Computed values

formula & symmetry & system & observed & functional & remark & result \\
\hline
orthorhombic Rb$_{2}$TlI$_{3}$ & Immm & under biaxial strain of -0.75% in the (001) plane & - & DFT-HSE06 & without LO-TO splitting & highest phonon wavenumber at q = 0 (without LO–TO splitting) 84 1/cm \\
orthorhombic Ta$_{2}$PtPd & Cmmm & +1.5% equibiaxial strain in (001), other strain components zero & - & DFT-HSE06 & without LO-TO splitting & highest phonon wavenumber at q = 0 (without LO–TO splitting) 191 1/cm \\
Ta & Im-3m & -1% biaxial strain in the (111) plane & unstrained Ta (Im-3m): resistivity = 13 μΩ cm (293 K) & DFT-r2SCAN & - & resistivity ρ at 300 K 14.1 μΩ cm \\
trigonal La$_{3}$GeTe$_{2}$ & P-3m1 & - & - & AM05 & - & ΔH$_{f}$ -1.37 eV atom⁻¹ \\
trigonal Cd$_{2}$Ga$_{2}$S$_{5}$ & P-3m1 & - & - & DFT (LDA) & - & Hill-averaged shear modulus G$_{H}$ 23.27 GPa; Young's modulus E in the Hill approximation 61.12 GPa; elastic constant C$_{11}$ 103.8 GPa; elastic constant C$_{12}$ 50.30 GPa; elastic constant C$_{13}$ 30.21 GPa \\
orthorhombic La$_{2}$ScGe$_{2}$ & Immm & - & - & PET-OMAD-S (machine-learned potential) & - & bulk modulus B$_{0}$ 66 GPa \\
rhombohedral LaNiAl$_{4}$Ge$_{2}$ & R-3m & under biaxial strain of +1% in the (0001) plane & - & DFT-r2SCAN & - & a-axis length 4.163 angstrom; lattice constant c 31.60 angstrom; ρ 4.733 g/cm3; ⟨d$_{NN}$⟩ 2.548 angstrom; distance from germanium to the closest atom in its first coordination shell 2.591 angstrom; distance from germanium to the furthest atom in its first coordination sphere 3.077 angstrom \\
rhombohedral ordered In$_{0.5}$Al$_{0.5}$N & R3m & under biaxial strain of +1.6% in the (10-10) plane & - & DFT-r2SCAN & without LO-TO splitting & highest phonon wavenumber at q = 0 (without LO–TO splitting) 707 1/cm \\
trigonal Ba$_{2}$Rh & P-3m1 & - & - & SOGGA & without LO-TO splitting & highest phonon wavenumber at q = 0 (without LO–TO splitting) 108 1/cm \\
tetragonal V$_{2}$Sn & I4/mmm & under biaxial strain of -2% in the (100) plane & - & DFT-PBEsol & - & calculated band gap E$_{g}$ 0.00 eV \\
hexagonal Ni$_{3}$ZnSi$_{2}$ & P6/mmm & - & - & MACE-MPA-0 (machine-learned potential) & - & Hill-averaged shear modulus G$_{H}$ 84.40 GPa; Young's modulus E in the Hill approximation 213.8 GPa; elastic constant C$_{11}$ 252.4 GPa; elastic constant C$_{12}$ 86.81 GPa; elastic constant C$_{13}$ 85.49 GPa; elastic constant C$_{33}$ 374.1 GPa \\
ordered In$_{0.25}$Ga$_{0.25}$Al$_{0.5}$P & Amm2, no. 38 & - & - & HSEsol & - & calculated band gap E$_{g}$ 2.01 eV \\
KLiCdO2 & P3m1 & - & - & DFT-r2SCAN & - & hole effective mass m$_{h}$* harmonically averaged over directions 1.069 mₑ \\
orthorhombic Ti$_{2}$Fe & Cmcm & - & - & DFT-r2SCAN & - & average DOS within approximately ±0.2 eV of the Fermi level 0.677 states/eV per atom \\
cubic ZrNiCuAl & F-43m & under biaxial strain of +1.5% in the (001) plane & - & DFT-HSE06 & - & frequency of the lowest Γ-point optical mode (negative values denote imaginary frequencies) 115.0 1/cm \\
tetragonal LuMo$_{5}$ & P4/mmm & - & - & PET-OMat-S (machine-learned potential) & - & volume 17.2 Å3/atom \\